Relaxed structures from a DFT study of an ordered monolayer of the amine C6H7N (R-NH2 → RNH2*, R = phenyl) on bare Cu(110)

They can include metastable forms, forms that only their symmetry keeps from distorting, and reference structures, such as a clean host or a free molecule. Many lattices were held, and may come from another functional. Learned potentials proposed many of the starting structures, and made any amorphous part.

A slab (12 C, 30 Cu, 14 H and 2 N atoms), relaxed in rev-vdW-DF2 with the first 10 atoms held:
58
Lattice="2.5175 7.1206 0 -5.035 3.5603 0 0 0 30" pbc="T T F"
Cu -1.259 1.78 1
Cu -3.776 5.34 1
Cu -1.259 5.34 1
Cu 1.259 5.34 1
Cu -1.259 8.901 1
Cu 0 0 2.259
Cu -2.518 3.56 2.259
Cu 0 3.56 2.259
Cu -2.517 7.121 2.259
Cu 0 7.121 2.259
Cu -1.254 1.775 3.569
Cu -3.777 5.34 3.57
Cu -1.261 5.344 3.573
Cu 1.262 5.34 3.576
Cu -1.263 8.899 3.567
Cu -2.522 3.553 4.822
Cu 0.005 3.558 4.828
Cu 0.001 7.117 4.82
Cu -2.523 7.118 4.883
Cu -2.517 10.674 4.889
Cu -1.249 1.775 6.165
Cu -3.782 5.341 6.185
Cu -1.259 5.345 6.161
Cu 1.268 5.33 6.205
Cu -1.278 8.904 6.183
Cu -2.497 3.549 7.311
Cu -0.005 7.122 7.294
Cu -0.022 3.575 7.362
Cu -0.002 0.06 7.493
Cu -2.517 7.134 7.477
H -1.755 5.421 9.19
H -0.32 9.104 9.157
H -3.389 5.68 9.303
H -2.919 9.17 9.315
N -2.47 6.124 9.426
N 2.32 6.584 9.584
H 1.467 6.992 9.979
C -2.9 2.555 10.091
C -4.12 3.129 10.471
H -0.83 2.274 10.567
C -2.295 6.7 10.71
H 0.713 3.872 10.815
C -1.778 2.703 10.903
H -0.242 6.069 10.891
C -3.359 7.369 11.33
C -1.06 6.621 11.364
C -4.201 3.84 11.674
H -0.12 0.716 11.986
C -1.859 3.399 12.112
C -3.076 3.97 12.49
C -0.893 7.195 12.624
C -3.19 7.926 12.597
H -0.978 3.506 12.748
H 1.005 4.876 13.076
H 0.078 7.132 13.123
C -1.958 7.844 13.252
H -3.151 4.532 13.424
H -1.826 8.294 14.238

A slab (12 C, 30 Cu, 14 H and 2 N atoms), relaxed in rev-vdW-DF2 with the first 10 atoms held:
58
Lattice="2.5175 7.1206 0 -5.035 3.5603 0 0 0 30" pbc="T T F"
Cu -1.259 1.78 1
Cu -3.776 5.34 1
Cu -1.259 5.34 1
Cu 1.259 5.34 1
Cu -1.259 8.901 1
Cu 0 0 2.259
Cu -2.518 3.56 2.259
Cu 0 3.56 2.259
Cu -2.517 7.121 2.259
Cu 0 7.121 2.259
Cu -1.261 1.786 3.578
Cu -3.772 5.341 3.571
Cu -1.261 5.337 3.575
Cu 1.261 5.334 3.573
Cu -1.257 8.899 3.565
Cu -5.03 3.56 4.821
Cu 0.005 3.554 4.829
Cu -0.001 7.112 4.827
Cu -2.52 3.559 4.885
Cu -2.513 7.112 4.88
Cu -1.254 1.788 6.179
Cu -3.767 5.339 6.2
Cu -1.271 5.34 6.191
Cu 1.268 5.328 6.171
Cu -1.253 8.893 6.171
Cu -0.006 3.579 7.331
Cu 0.032 7.095 7.331
Cu 2.5 7.125 7.332
Cu -2.52 3.545 7.467
Cu -2.502 7.201 7.475
H -0.668 9.011 9.157
H -3.353 5.732 9.281
H -1.694 5.677 9.283
N -2.504 6.302 9.393
N -2.616 2.674 9.513
H -1.667 2.324 9.679
H 2.37 6.866 9.793
H 0.472 4.011 10.473
C -3.19 3.321 10.642
C -4.559 3.627 10.639
C -2.491 7.004 10.63
H -0.398 6.627 11.005
C 1.371 4.045 11.1
C -1.316 7.091 11.385
C -0.087 0.754 11.711
H -1.158 0.979 11.699
C -2.403 3.71 11.735
H -1.337 3.465 11.754
C 1.356 4.657 12.352
C -1.335 7.724 12.628
H 0.43 5.105 12.724
C -2.979 4.395 12.808
C -4.34 4.703 12.803
C -2.518 8.272 13.127
H -0.417 7.779 13.221
H 0.25 1.692 13.637
H -2.351 4.698 13.649
H -2.529 8.761 14.104

A slab (12 C, 30 Cu, 14 H and 2 N atoms), relaxed in rev-vdW-DF2 with the first 10 atoms held:
58
Lattice="-7.5525 7.1206 0 -2.5175 -3.5603 0 0 0 30" pbc="T T F"
Cu -3.776 -1.78 1
Cu -1.259 -1.78 1
Cu -6.294 1.78 1
Cu -3.776 1.78 1
Cu -6.294 5.34 1
Cu -5.035 0 2.259
Cu -2.518 0 2.259
Cu 0 0 2.259
Cu -7.553 3.56 2.259
Cu -5.035 3.56 2.259
Cu -3.771 -1.789 3.567
Cu -6.296 1.773 3.567
Cu -3.779 1.779 3.566
Cu -8.809 5.338 3.564
Cu -6.293 5.336 3.566
Cu -5.037 -0.009 4.813
Cu -2.509 -0.002 4.818
Cu -7.552 3.555 4.812
Cu -5.037 3.549 4.873
Cu -7.546 7.114 4.869
Cu -3.767 -1.798 6.16
Cu -1.254 -1.767 6.162
Cu -6.287 1.757 6.167
Cu -3.779 1.784 6.151
Cu -6.292 5.328 6.16
Cu -5.004 -0.032 7.315
Cu -2.544 0.007 7.335
Cu -7.547 3.537 7.281
Cu -2.512 -3.491 7.447
Cu -5.028 3.598 7.473
H -4.517 1.804 9.109
H -6.744 5.628 9.169
H -8.408 5.653 9.226
N -4.978 2.675 9.418
N -7.562 6.223 9.358
H -5.958 2.447 9.617
H -4.927 -1.194 10.068
C -4.316 3.278 10.522
C -7.519 6.875 10.616
C -5.472 -0.523 10.74
H -7.886 3.369 10.683
H -2.107 -0.151 10.793
C -8.808 3.628 11.21
H -6.071 4.335 11.214
C -1.154 0.084 11.277
C -5.01 4.137 11.382
C -4.831 0.066 11.83
H -3.78 -0.156 12.011
C -1.108 0.66 12.544
C -6.877 1.159 12.47
C -8.768 4.213 12.474
C -5.525 0.905 12.704
H -7.804 4.451 12.931
H -2.04 0.896 13.063
H -7.436 1.82 13.136
C -2.401 -2.625 13.157
H -5.013 1.37 13.549
H -2.369 -2.172 14.149

A slab (6 C, 18 Cu, 7 H and 1 N atoms), relaxed in rev-vdW-DF2 with the first 6 atoms held:
32
Lattice="-5.035 3.5603 0 -2.5175 -3.5603 0 0 0 30" pbc="T T F"
Cu -3.776 -1.78 1
Cu -1.259 -1.78 1
Cu -3.776 1.78 1
Cu -5.035 0 2.259
Cu -2.518 0 2.259
Cu 0 0 2.259
Cu -3.774 -1.781 3.571
Cu -1.259 -1.778 3.568
Cu -3.778 1.785 3.572
Cu -5.041 0.003 4.824
Cu -2.514 0.003 4.821
Cu -2.517 -3.556 4.875
Cu -3.772 -1.791 6.16
Cu -1.26 -1.778 6.178
Cu -3.783 1.799 6.169
Cu -5.01 -0.005 7.338
Cu -2.545 0.018 7.324
Cu -5.039 3.518 7.463
H -2.792 -1.889 9.223
N -2.443 -2.832 9.446
H -6.478 0.812 9.665
H -2.499 1.123 9.983
C -0.661 0.106 10.488
C -2.02 0.407 10.66
H -4.02 2.5 11.191
C -5.082 2.729 11.327
C -2.742 -0.205 11.686
H -3.802 0.028 11.81
C -5.813 2.128 12.354
C -2.127 -1.119 12.543
H -5.322 1.411 13.017
H -2.7 -1.604 13.336

A slab (6 C, 18 Cu, 7 H and 1 N atoms), relaxed in rev-vdW-DF2 with the first 6 atoms held:
32
Lattice="-5.035 3.5603 0 -2.5175 -3.5603 0 0 0 30" pbc="T T F"
Cu -3.776 -1.78 1
Cu -1.259 -1.78 1
Cu -3.776 1.78 1
Cu -5.035 0 2.259
Cu -2.518 0 2.259
Cu 0 0 2.259
Cu -3.775 -1.784 3.573
Cu -1.26 -1.782 3.569
Cu -3.779 1.782 3.572
Cu -5.04 -0.002 4.822
Cu -2.513 -0.003 4.825
Cu -0.002 -0.004 4.877
Cu -3.773 -1.799 6.171
Cu -1.261 -1.781 6.18
Cu -3.784 1.791 6.162
Cu -5.011 -0.017 7.324
Cu -2.547 0.005 7.342
Cu -2.516 -3.516 7.467
H -4.779 1.882 9.228
N -5.125 2.827 9.45
H -1.092 -0.814 9.66
H -5.072 -1.125 9.991
C -6.912 -0.115 10.497
C -5.553 -0.414 10.671
H -3.556 -2.512 11.2
C -2.495 -2.743 11.339
C -4.836 0.191 11.705
H -3.775 -0.042 11.831
C -1.769 -2.15 12.374
C -5.456 1.097 12.568
H -2.263 -1.439 13.041
H -4.887 1.575 13.368

A slab (6 C, 18 Cu, 7 H and 1 N atoms), relaxed in rev-vdW-DF2 with the first 6 atoms held:
32
Lattice="-5.035 3.5603 0 -2.5175 -3.5603 0 0 0 30" pbc="T T F"
Cu -3.776 -1.78 1
Cu -1.259 -1.78 1
Cu -3.776 1.78 1
Cu -5.035 0 2.259
Cu -2.518 0 2.259
Cu 0 0 2.259
Cu -3.779 -1.778 3.573
Cu -6.293 1.775 3.57
Cu -3.777 1.778 3.568
Cu -2.522 -0.002 4.823
Cu -5.032 3.557 4.821
Cu -5.038 -0.004 4.874
Cu -3.789 -1.77 6.16
Cu -6.292 1.761 6.169
Cu -3.78 1.781 6.178
Cu -2.504 -0.023 7.331
Cu -0.036 0.006 7.325
Cu -5.027 0.05 7.471
H -3.256 1.987 9.172
N -5.134 -0.806 9.428
H -4.199 -1.204 9.571
H -0.113 -0.137 9.91
C -5.594 -0.024 10.526
C -6.958 0.277 10.64
H -3.623 0.244 11.376
C -4.689 0.477 11.47
C -2.374 -2.499 11.699
H -3.444 -2.294 11.8
C -5.151 1.263 12.528
C -1.475 -2.004 12.65
H -4.437 1.66 13.254
H -1.833 -1.39 13.479

A slab (12 C, 42 Cu, 14 H and 2 N atoms), relaxed in rev-vdW-DF2 with the first 14 atoms held:
70
Lattice="7.5525 7.1206 0 -5.035 3.5603 0 0 0 30" pbc="T T F"
Cu -1.259 1.78 1
Cu 1.259 1.78 1
Cu -1.259 5.34 1
Cu 1.259 5.34 1
Cu 3.776 5.34 1
Cu 1.259 8.901 1
Cu 3.776 8.901 1
Cu 0 0 2.259
Cu -2.517 3.56 2.259
Cu 0 3.56 2.259
Cu 2.518 3.56 2.259
Cu 0 7.121 2.259
Cu 2.517 7.121 2.259
Cu 5.035 7.121 2.259
Cu -1.257 1.772 3.57
Cu 1.258 1.777 3.566
Cu 1.26 5.348 3.56
Cu 3.776 5.331 3.56
Cu -1.258 5.352 3.567
Cu 1.261 8.891 3.559
Cu 3.771 8.895 3.562
Cu -2.514 3.556 4.811
Cu -0.002 3.566 4.818
Cu 5.033 7.106 4.819
Cu 2.507 3.564 4.855
Cu 0.004 7.123 4.879
Cu 2.522 7.111 4.876
Cu 2.521 10.671 4.871
Cu -1.242 1.756 6.17
Cu 1.256 1.773 6.17
Cu 3.772 5.323 6.185
Cu -1.274 5.367 6.175
Cu 1.252 5.358 6.174
Cu 1.267 8.896 6.158
Cu 3.777 8.904 6.163
Cu -2.491 3.537 7.304
Cu -0.034 3.575 7.301
Cu 5.053 7.121 7.298
Cu 2.475 3.573 7.389
Cu -0.03 7.125 7.447
Cu 2.542 7.133 7.417
Cu -5.008 3.576 7.453
H 1.616 1.856 8.957
H -0.619 2.583 9.574
H 2.593 5.711 9.553
C 0.616 6.606 9.632
C 2.034 6.648 9.565
C 2.705 7.882 9.649
N 2.049 2.453 9.674
H 0.12 5.632 9.65
H 3.796 7.933 9.66
N 2.627 10.312 9.664
C 1.966 9.076 9.815
H -3.922 3.151 9.863
C -0.094 7.798 9.857
H 3.862 4.203 10.005
C 5.616 5.466 9.96
H -2.083 5.64 9.972
H 5.056 6.387 10.137
H -0.325 0.416 10.158
C -0.183 2.97 10.507
C 1.215 2.941 10.686
H -2.089 3.537 11.342
C -1.004 3.532 11.487
C 1.757 3.478 11.868
H 2.84 3.45 12.026
C -0.462 4.079 12.652
C 0.925 4.044 12.832
H -1.11 4.515 13.414
H 1.367 4.46 13.74

A slab (12 C, 42 Cu, 14 H and 2 N atoms), relaxed in rev-vdW-DF2 with the first 14 atoms held:
70
Lattice="7.5525 7.1206 0 -5.035 3.5603 0 0 0 30" pbc="T T F"
Cu -1.259 1.78 1
Cu 1.259 1.78 1
Cu -1.259 5.34 1
Cu 1.259 5.34 1
Cu 3.776 5.34 1
Cu 1.259 8.901 1
Cu 3.776 8.901 1
Cu 0 0 2.259
Cu -2.517 3.56 2.259
Cu 0 3.56 2.259
Cu 2.518 3.56 2.259
Cu 0 7.121 2.259
Cu 2.517 7.121 2.259
Cu 5.035 7.121 2.259
Cu -1.256 1.779 3.57
Cu 1.259 1.783 3.564
Cu -1.26 5.348 3.574
Cu 1.261 5.338 3.576
Cu 3.773 5.337 3.575
Cu 1.26 8.906 3.569
Cu 3.774 8.904 3.57
Cu -2.519 3.566 4.831
Cu 0.001 3.561 4.838
Cu 0.001 7.124 4.838
Cu 2.517 7.121 4.84
Cu 5.031 7.122 4.836
Cu 0.004 0.005 4.885
Cu 2.518 3.561 4.891
Cu -1.265 1.76 6.176
Cu 1.264 1.782 6.189
Cu 1.267 5.329 6.194
Cu 3.77 5.328 6.199
Cu -1.256 5.359 6.196
Cu 1.251 8.921 6.18
Cu 3.774 8.916 6.179
Cu -2.491 3.554 7.339
Cu -0.029 3.552 7.336
Cu 0.039 7.119 7.357
Cu 4.988 7.124 7.359
Cu 7.545 7.119 7.439
Cu 2.511 7.153 7.36
Cu 2.526 3.509 7.483
H 2.104 5.243 9.174
N 0.043 0.274 9.522
N 2.462 4.32 9.464
H -0.207 1.263 9.641
H -3.998 3.733 9.754
H 3.439 4.428 9.763
H -0.162 4.698 9.828
H 3.004 8.369 10.018
C 6.76 6.531 10.287
C 1.65 3.672 10.43
C 0.275 3.951 10.502
C 2.086 8.751 10.476
H 5.266 8.047 10.635
C 5.546 7.004 10.8
H -1.77 6.022 11.204
C 1.255 7.908 11.216
C 2.199 2.696 11.275
C -0.523 3.279 11.43
H 1.538 6.862 11.364
H -1.593 3.506 11.474
C 4.728 6.158 11.55
C 5.101 4.83 11.774
H 3.803 6.549 11.981
C 1.393 2.041 12.208
C 0.028 2.33 12.295
H -0.562 7.74 12.387
H -3.198 4.861 12.879
H -0.6 1.81 13.02

A slab (12 C, 42 Cu, 14 H and 2 N atoms), relaxed in rev-vdW-DF2 with the first 14 atoms held:
70
Lattice="7.5525 7.1206 0 -5.035 3.5603 0 0 0 30" pbc="T T F"
Cu -1.259 1.78 1
Cu 1.259 1.78 1
Cu -1.259 5.34 1
Cu 1.259 5.34 1
Cu 3.776 5.34 1
Cu 1.259 8.901 1
Cu 3.776 8.901 1
Cu 0 0 2.259
Cu -2.517 3.56 2.259
Cu 0 3.56 2.259
Cu 2.518 3.56 2.259
Cu 0 7.121 2.259
Cu 2.517 7.121 2.259
Cu 5.035 7.121 2.259
Cu -1.255 1.793 3.574
Cu 1.261 1.784 3.564
Cu -1.254 5.333 3.57
Cu 1.259 5.341 3.565
Cu 3.776 5.348 3.57
Cu 1.262 8.902 3.572
Cu 3.775 8.902 3.567
Cu 0.003 0.007 4.832
Cu 2.523 3.562 4.828
Cu 0.001 7.121 4.829
Cu 5.038 7.134 4.831
Cu -2.52 3.563 4.855
Cu 0.009 3.564 4.892
Cu 2.518 7.124 4.88
Cu -1.258 1.808 6.195
Cu 1.27 1.792 6.174
Cu -1.253 5.307 6.186
Cu 1.258 5.346 6.186
Cu 3.782 5.375 6.177
Cu 1.266 8.896 6.172
Cu 3.771 8.885 6.184
Cu -0.016 0.032 7.338
Cu 2.553 3.586 7.323
Cu -0.027 7.131 7.318
Cu -2.56 3.527 7.385
Cu 5.074 7.119 7.358
Cu 0.04 3.522 7.48
Cu 2.52 7.069 7.469
H -2.34 5.216 9.089
H 2.024 8.822 9.117
H 0.122 5.08 9.428
N 2.458 7.935 9.417
N 0.005 4.067 9.569
H 3.439 8.124 9.652
C -2.396 4.389 9.811
H -0.158 8.144 9.886
H 0.502 0.961 10.02
H 0.827 3.716 10.07
C -1.215 3.749 10.227
C -3.623 4.034 10.383
C 1.748 7.287 10.459
C 0.36 7.472 10.581
C -1.279 2.766 11.22
H 3.489 6.269 11.238
C 2.409 6.416 11.335
C -3.687 3.049 11.372
H -0.362 2.285 11.569
C -0.347 6.803 11.582
H -1.428 6.948 11.662
C -2.509 2.421 11.788
H 2.906 9.891 11.816
C 1.69 5.752 12.333
C 0.311 5.941 12.464
H 5.01 8.781 12.573
H 2.219 5.089 13.022
H -0.248 5.416 13.241
